Calculated properties

compound, space group, system, observed, method, result
NaAlSiO4, I-4, -, "NaAlSiO4 (high nepheline, orthorhombic): density 2.47 g/cm³ (293 K)", r²SCAN, density 2.541 g/cm³; mean distance to the nearest neighbour 1.751 Å; lattice constant a 4.982 Å; lattice constant c 7.481 Å; mean distance from the Na site to its 4 nearest neighbours 2.382 Å
manganese selenide, I-4m2, -, "MnSe (cubic, Fm-3m): density 5.59 g/cm³ (288 K)", HSE, density 4.309 g/cm³; mean distance to the nearest neighbour 2.559 Å; lattice constant a 4.201 Å; lattice constant c 5.849 Å; mean distance from the Se site to its 4 nearest neighbours 2.559 Å
GaAlSe3, R3c, -, -, r²SCAN, density 5.280 g/cm³; mean distance to the nearest neighbour 2.521 Å; lattice constant a 6.449 Å; lattice constant c 17.48 Å; mean distance from the Se site to its 4 nearest neighbours 2.584 Å
HfZr2Au, P4/mmm, -, -, r²SCAN, density 10.89 g/cm³; mean distance to the nearest neighbour 3.032 Å; lattice constant a 3.207 Å; lattice constant c 8.274 Å; mean distance from the Au site to its 8 nearest neighbours 2.992 Å
Mg2Ag4Si2SeS7, Pm, -, -, GGA-PBEsol, density 4.077 g/cm³; mean distance to the nearest neighbour 2.271 Å; lattice constant a 6.527 Å; lattice constant b 7.583 Å; lattice constant c 6.910 Å; β of the conventional cell 90.13 °
Sr5CaSn2O2, I4/mmm, -, -, r²SCAN, density 4.696 g/cm³; mean distance to the nearest neighbour 2.733 Å; lattice constant a 7.252 Å; lattice constant c 10.05 Å; mean distance from Ca to its 2 nearest neighbours 2.431 Å; mean distance from Sr to its 2 nearest neighbours 2.571 Å
Ba2SrSc4O9, R-3m, -, -, HSE, density 5.040 g/cm³; mean distance to the nearest neighbour 2.177 Å; lattice constant a 5.743 Å; lattice constant c 23.74 Å; mean distance from Ba to its 9 nearest neighbours 2.833 Å; mean distance from Sr to its 9 nearest neighbours 2.955 Å
Sr2CaSnTeSe3, Pm, -, -, r²SCAN, density 4.740 g/cm³; mean distance to the nearest neighbour 3.055 Å; lattice constant a 7.652 Å; lattice constant b 4.409 Å; lattice constant c 7.696 Å; β of the conventional cell 109.5 °
VIr2Ni2, C2/m, -, -, r²SCAN, density 14.70 g/cm³; mean distance to the nearest neighbour 2.556 Å; lattice constant a 8.140 Å; lattice constant b 3.690 Å; lattice constant c 5.740 Å; β of the conventional cell 133.6 °
Zn4GaSn, Pmmm, -, -, r²SCAN, density 7.241 g/cm³; mean distance to the nearest neighbour 2.731 Å; lattice constant a 2.921 Å; lattice constant b 3.940 Å; lattice constant c 8.965 Å; mean distance from the Sn site to its 12 nearest neighbours 3.045 Å
CdZn3O4, P-4m2, -, -, r²SCAN, density 5.999 g/cm³; mean distance to the nearest neighbour 2.007 Å; lattice constant a 3.295 Å; lattice constant c 9.498 Å; mean distance from the Cd site to its 4 nearest neighbours 2.194 Å
Sc4CSeS2, P2/m, -, -, r²SCAN, density 4.042 g/cm³; mean distance to the nearest neighbour 2.462 Å; lattice constant a 6.297 Å; lattice constant b 3.597 Å; lattice constant c 6.428 Å; β of the conventional cell 109.1 °
BaSrMg2Zn4Ge4, C2/m, -, -, r²SCAN, density 5.335 g/cm³; mean distance to the nearest neighbour 2.696 Å; lattice constant a 17.64 Å; lattice constant b 4.315 Å; lattice constant c 7.428 Å; β of the conventional cell 114.7 °
MoGe, P213, -, -, GGA-PBEsol, density 9.269 g/cm³; mean distance to the nearest neighbour 2.484 Å; lattice constant a 4.943 Å; mean distance from the Mo site to its 13 nearest neighbours 2.828 Å
Y4Cu2LiAgC2, I4/mmm, -, -, r²SCAN, density 5.441 g/cm³; mean distance to the nearest neighbour 2.389 Å; lattice constant a 7.039 Å; lattice constant c 7.656 Å; mean distance from Ag to its 22 nearest neighbours 3.587 Å; mean distance from Li to its 22 nearest neighbours 3.587 Å
In2ZnGeN4, Pm, -, -, r²SCAN, density 6.479 g/cm³; mean distance to the nearest neighbour 1.959 Å; lattice constant a 5.483 Å; lattice constant b 3.333 Å; lattice constant c 5.943 Å; β of the conventional cell 90.23 °
In4P3Sb, Pmm2, -, -, r²SCAN, density 5.018 g/cm³; mean distance to the nearest neighbour 2.594 Å; lattice constant a 4.286 Å; lattice constant b 8.589 Å; lattice constant c 6.059 Å; mean distance from P to its 4 nearest neighbours 2.579 Å
ScCd2, P6/mmm, -, -, GGA-PBEsol, density 7.218 g/cm³; mean distance to the nearest neighbour 2.886 Å; lattice constant a 4.770 Å; lattice constant c 3.150 Å; mean distance from the Cd site to its 3 nearest neighbours 2.754 Å
NaRb4NBr2, R-3m, -, -, r²SCAN, density 3.227 g/cm³; mean distance to the nearest neighbour 3.089 Å; lattice constant a 5.150 Å; lattice constant c 36.20 Å; mean distance from the Rb site to its first shell of neighbours 3.172 Å
InN, F-43m, -2.4% biaxial strain in the (001) plane, "unstrained InN (cubic, F-43m): density 6.97 g/cm³ (X-ray)", r²SCAN, density 6.952 g/cm³; mean distance to the nearest neighbour 2.155 Å; shortest distance from N to its first shell of neighbours 2.155 Å; longest distance from N to its first shell of neighbours 2.155 Å; strain normal to the (001) plane 3.100 %
Mo2WN6, C222, -, -, r²SCAN, density 4.119 g/cm³; mean distance to the nearest neighbour 1.837 Å; lattice constant a 5.787 Å; lattice constant b 10.05 Å; lattice constant c 6.375 Å; mean distance from W to its 4 nearest neighbours 1.843 Å
Sr3Lu2Ag2O5Se2, I4/mmm, -, -, r²SCAN, density 6.920 g/cm³; mean distance to the nearest neighbour 2.437 Å; lattice constant a 4.277 Å; lattice constant c 27.99 Å; mean distance from the Lu site to its 5 nearest neighbours 2.139 Å
SnS2, R-3m, -, "a = 3.64, c = 53 Å (rhombohedral R-3m); SnS2 (P-3m1): density 4.5 g/cm³ (288 to 298 K)", r2SCAN+D3(BJ), density 4.395 g/cm³; mean distance to the nearest neighbour 2.569 Å; lattice constant a 3.659 Å; lattice constant c 53.61 Å; shortest distance from Sn to another atom 2.569 Å
IBr3Cl4, Pm, -, -, rVV10, density 3.235 g/cm³; mean distance to the nearest neighbour 2.352 Å; lattice constant a 6.069 Å; lattice constant b 6.953 Å; lattice constant c 6.188 Å; β of the conventional cell 91.70 °
In2PSb, I-42d, -, -, r²SCAN, density 5.275 g/cm³; mean distance to the nearest neighbour 2.639 Å; lattice constant a 6.236 Å; lattice constant c 12.38 Å; mean distance from P to its 4 nearest neighbours 2.579 Å
In2AlP2Bi, P-3m1, -, -, r²SCAN, density 6.540 g/cm³; mean distance to the nearest neighbour 2.736 Å; lattice constant a 3.797 Å; lattice constant c 10.73 Å; mean distance from the Bi site to its 6 nearest neighbours 3.260 Å
MnPtS4, P-1, -, -, rVV10, density 5.568 g/cm³; mean distance to the nearest neighbour 2.380 Å; lattice constant a 3.514 Å; lattice constant b 6.059 Å; lattice constant c 6.336 Å; mean distance from the S site to its 3 nearest neighbours 2.401 Å
Al5P2AsN2, I-4m2, -, -, HSE, density 3.111 g/cm³; mean distance to the nearest neighbour 2.159 Å; lattice constant a 3.631 Å; lattice constant c 24.27 Å; mean distance from the N site to its 4 nearest neighbours 1.993 Å
ZrTiMo2N4, Pmmm, -, -, r²SCAN, density 7.716 g/cm³; mean distance to the nearest neighbour 2.147 Å; lattice constant a 3.067 Å; lattice constant b 4.404 Å; lattice constant c 6.166 Å; mean distance from the Mo site to its 6 nearest neighbours 2.184 Å
Hf3Ga, Pm-3n, -, -, r²SCAN, density 12.59 g/cm³; mean distance to the nearest neighbour 2.793 Å; lattice constant a 5.425 Å; mean distance from the Hf site to its 14 nearest neighbours 3.152 Å
LaTiBiO6, P312, -, -, HSE, density 6.393 g/cm³; mean distance to the nearest neighbour 2.035 Å; lattice constant a 5.334 Å; lattice constant c 5.184 Å; mean distance from the Ti site to its 6 nearest neighbours 1.967 Å
WAu2, Immm, -, -, GGA-PBEsol, density 19.66 g/cm³; mean distance to the nearest neighbour 2.777 Å; lattice constant a 2.831 Å; lattice constant b 4.096 Å; lattice constant c 8.419 Å; mean distance from the Au site to its 12 nearest neighbours 2.847 Å